DFT results

crystal, space group, case, functional, remark, result
diamond cubic Si, "Fd-3m, no. 227", "N_{i}–Sn_{Si}, charge 0, spin 1/2, about Cs symmetry, nucleus: Si with 4 Si at 2.33 to 2.36 Å, 3.75 Å from the atom with the most spin, mean of 2 alike", PBEsol on HSE06 geometries, sensitive to the k-mesh, ∫(ρ↑ − ρ↓) dV over the atom's Voronoi cell 0.026 electrons
gas-phase electron-impact dissociative ionization SbBr + e⁻ → Sb⁺ + Br + 2e⁻, -, -, CCSD(T)//ωB97X-D3(BJ), not checked against measurements; an atom's spin-orbit lowering may be too small, thermodynamic threshold (T = 0 K) 11.18 eV
gaseous RuF2(NH2), -, name: amidodifluororuthenium, ωB97M-V//ωB97X-D3(BJ), -, "Ru 4d component of the MO hosting the attached electron after geometry relaxation of the anion 72 %; Ru 5s component of the MO hosting the attached electron after geometry relaxation of the anion 23 %; r_rms (added-electron orbital, anion at its optimized geometry) 1.4 Å"
(101) surface of α-cristobalite SiO2 with a single-silanol density of 4.9 nm⁻², -, "O atom (in C2HO3Ru; bonded to H and Ru; accepting an H bond from O) of the adsorbed product of the step O-Ru(C5H5)(CO)2* + H2O → O-Ru(OH)(CO)2* + CpH (earlier: RuCpEt(CO)2 binds at O-H and loses Et as C2H6), coverage 0.61 per nm²", HSE06 ΔSCF on r2SCAN+rVV10 geometries, "its lab check passed, but had no case like this; the product may have lower forms", O 1s XPS peak position on a binding-energy scale zeroed at the adsorbate-free surface's vacuum level and calibrated with one measured line 537.68 eV; ΔBE(O 1s) vs. the substrate peak -0.27 eV